Within r²SCAN+rVV10, the reaction O-Zr(C5H5)(NMe2)2* + H2 → O-ZrH(C5H5)(NMe2)* + HNMe2 (co-reactant's ligand exchange; following O-H* + ZrCp(NMe2)3 → O-Zr(C5H5)(NMe2)2* + HNMe2; the grafted Zr is bonded to one O of the surface) on α-cristobalite SiO2(101) with 4.9 single silanols per nm² (1.63 nm² cell) is found to have a ZPE correction to the activation energy relative to the adsorbed state of 0.06 eV, a zero-point vibrational energy (ZPVE) correction to the transition state energy with respect to the isolated reactants of 0.11 eV and a change in zero-point energy upon adsorption, before any reaction of 0.05 eV.
The reaction O-H* + Cu(hfac)(vtms) → O-Cu(vtms)* + Hhfac (first ligand exchange; vtms = vinyltrimethylsilane) on monoclinic HfO2(-111) ALD starting surface with 2.3 terminal hydroxyls and 2.3 bridging hydroxyls (OH) per nm² (1.31 nm² simulation cell) was studied in r²SCAN+rVV10 (remark: other bonds change too), where its ZPE correction to the activation barrier, relative to the adsorbed state equals -0.06 eV.
The etch step (*N)2(*NH)Si(OH) + HF(g) + H2O(g) → (*N)(*NH)SiF(OH) + *NH + H2O(g) (HF breaking the Si-N back bond (to *N), with H2O as the proton's relay) on (0001) surface of β-Si3N4 terminated by OH (6.0 nm⁻²) and NH (6.0 nm⁻²) (lateral cell size: 1.50 nm²) was studied in r²SCAN+rVV10 (remark: the saddle covers only a later part of the step; the surface is metastable, as it has a lower form), where its zero-point energy correction to the barrier relative to the adsorbed reactant equals 0.02 eV and its zero-point correction to the barrier measured from the separated reactants equals 0.19 eV.
Within r²SCAN+rVV10, the reaction F* + H* → HF(g) (recombinative desorption) at facing atoms of two dimer rows (Ge-F and Ge-H) on otherwise uncovered germanium (001) surface with 2×1 periodicity (2.56 nm² simulation cell) is found to have a zero-point correction to the activation barrier of -0.10 eV and a zero-point energy correction to the reaction energy to the separated products of -0.01 eV.